Computed values

According to DFT-HSE06, hydrogen interstitial defect in a-Sn-Zn-O, Sn/Zn = 1/1 (155-atom sample no. 3, Fermi level at the conduction band minimum, against ½H2) (remark: a learned potential made the glass; not checked against measurements) has a site-minimum formation energy, charge +1 of -1.14 eV and a formation energy at the energetically preferred site for net charge -1, taking only the hydride form for the -1 state of 1.07 eV.